Q: What does r²SCAN give for the (100) surface of ThAu2Si2 (space group I4/mmm) (8.6 Å film)?
A: The surface energy per unit area is 1.23 J/m^2.

Q: What does r²SCAN give for the (110) surface of Sc2Ni6Si (space group C2/m) (8.6 Å film)?
A: The surface energy per unit area is 2.24 J/m^2.

Task: estimate the BEEF-vdW result for the (100) surface of F2 Ru1 Y2 (space group I4/mmm) (5.2 Å slab) (remark: doubtful: it includes the strain energy of another functional's geometry).
Answer: surface energy per unit area 1.28 J/m^2

Q: What does MEAM (force field) give for the (100) surface of Cu4 Ni3 (space group C2/m) (16.1 Å slab)?
A: The surface energy per unit area is 1.68 J/m^2.

Q: What does GGA-PBEsol give for the (100) surface of Ba1 P2 Rh1 Ti1 (space group I-4m2) (3.9 Å slab)?
A: The surface energy per unit area is 1.31 J/m^2.

Task: estimate the r²SCAN result for the (0001) surface of Cu1 Fe1 O3 (space group R-3) (13.6 Å slab) (remark: not the ground state).
Answer: surface energy per unit area 0.58 J/m^2

Task: estimate the HSE result for the (001) surface of Ca2Ir2GaAl (space group C2/c) (6.2 Å film) (remark: doubtful: it includes the strain energy of another functional's geometry).
Answer: surface energy per unit area 1.15 J/m^2

Task: estimate the HSE result for the (11-20) surface of Au2 Co1 Cu1 Sn4 (space group P3m1) (8.2 Å slab) (remark: doubtful: it includes the strain energy of another functional's geometry).
Answer: surface energy per unit area 0.97 J/m^2